Within SCAN, HfSn2GeO8 in P-1 (remark: doubtful: it includes the strain energy of another functional's geometry) is found to have a ΔH_mix relative to HfSn3O8 (C2/m) and HfGe3O8 (C2/m) of 15.98 meV per atom.